{"compound": "La6Sc2SO", "space_group": "Fm-3m", "method": "r2SCAN meta-GGA", "remark": "doubtful: the cell and its end members may not have kept one structure", "alloy formation enthalpy from the Pm-3m parent compounds La3ScO and La3ScS [meV per atom]": -8.519}